r2SCAN run on Sn4H8N2S2 (C2/c), +2% biaxial strain in the (001) plane finished: calculated energy band gap = 1.89 eV
PBEsol run on CaFeMgO6Sr (F-43m) finished: total magnetic moment per atom = 0.40 μ_B/atom
OFR2 run on YScCTe (P63mc) finished: calculated energy band gap = 0.00 eV
LDA run on CdPPbSb (I212121) finished: density of states N(E) averaged over approximately E_F ± 0.2 eV = 0.112 states/eV per atom
PET-OMat-S (machine-learned potential) run on Au5Ta (P4/mmm) finished: bulk elastic modulus = 143 GPa
PBEsol run on Mn3Si (Pm-3n), at 2 GPa finished: cell parameter a = 4.384 Å, ρ = 7.604 g/cc, mean NN distance = 2.257 Å, shortest Mn–neighbor distance in the first coordination shell = 2.192 Å, longest Mn–X distance (X = first-shell neighbor) = 2.685 Å, (V − V_0)/V_0 = -0.727 % [expt.: Mn3Si (low temperature form, Fm-3m) at ambient pressure: density = 6.71 g/cm³ (pycnometry)]
PET-OMat-S (machine-learned potential) run on ZnZr3C2 (P63/mmc) finished: Voigt–Reuss–Hill shear modulus = 64.29 GPa, polycrystalline Young's modulus (Hill) = 163.8 GPa, elastic constant C11 = 269.2 GPa, elastic constant C12 = 88.23 GPa, elastic constant C13 = 62.67 GPa, elastic constant C33 = 162.7 GPa
r2SCAN run on Hf4MnRh3 (P4/mmm), +1.6% uniaxial strain along [110] finished: average strain perpendicular to the loading direction = -0.507 %
r2SCAN+D3(BJ) run on Al2MgO6Si (P-3m1) finished: average volume per atom = 9.9 Å^3/atom
LDA run on PoS2Sn6Te3 (C2/m), +1.5% uniaxial strain along [010] finished: calculated energy band gap = 0.00 eV
rVV10 run on C28H16S2 (P21/c), at 1.5 GPa finished: calculated energy band gap = 1.58 eV
PET-MAD-S 1.6+D3(BJ) (machine-learned potential) run on ZnHg3Se2Te2 (Cmm2) finished: bulk elastic modulus = 47 GPa
PBEsol run on AlBiO6Zn2 (R3) finished: ρ = 7.153 g/cc, mean NN distance = 1.958 Å, cell parameter a = 5.202 Å, c-axis length = 13.75 Å, Zn-site bond length averaged over the 6 nearest neighbours = 2.146 Å
r2SCAN+rVV10 run on MnGeSb2O8 (Cmmm) (remark: not the ground state) finished: density of states N(E) averaged over approximately E_F ± 0.4 eV = 0.112 states/eV per atom, electron spin polarization in an energy window around E_F = 81.34 %, max. atomic spin moment m_s = 4.175 Bohr magnetons
LDA run on La2MnP4Pd3 (P-4m2) (remark: not the ground state) finished: total magnetic moment per atom = 0.31 μ_B/atom
r2SCAN+rVV10 run on CGaMnV (P63mc) (remark: doubtful) finished: formation energy = -0.41 eV/atom